Calculated properties

At the DFT-r2SCAN level, Ce2N2S [P-3m1] shows a Ce-site V_zz of 1.74 ×10²¹ V/m², a η of the EFG at Ce of 0.00, a N-site V_zz of -0.30 ×10²¹ V/m², a η of the EFG at N of 0.00, an unsigned quadrupole coupling constant (QCC) of N of 0.147 MHz and a max. NQR freq. (N) of 0.111 MHz.
At the DFT-r2SCAN level, V2CrAs4 [C2/m] shows a V-site V_zz of -3.16 ×10²¹ V/m², a η of the EFG at V of 0.12, an unsigned quadrupole coupling constant (QCC) of V of 3.97 MHz, a max. NQR freq. (V) of 0.850 MHz, a Cr-site V_zz of -0.91 ×10²¹ V/m² and a η of the EFG at Cr of 0.37.
According to DFT-r2SCAN, Eu2TiSbO7 [Ima2] has a Ti-site V_zz of -2.35 ×10²¹ V/m², a η of the EFG at Ti of 0.46, an unsigned quadrupole coupling constant (QCC) of Ti of 14.0 MHz, a max. NQR freq. (Ti) of 2.94 MHz, a Sb-site V_zz of 7.27 ×10²¹ V/m² and a η of the EFG at Sb of 0.20.
According to r2SCAN+rVV10, Sr2InSbS5 [Cmc2_1] has an In-site V_zz of 8.31 ×10²¹ V/m², a η of the EFG at In of 0.68, an unsigned quadrupole coupling constant (QCC) of In of 155 MHz, a max. NQR freq. (In) of 24.9 MHz, a Sb-site V_zz of -14.8 ×10²¹ V/m² and a η of the EFG at Sb of 0.05.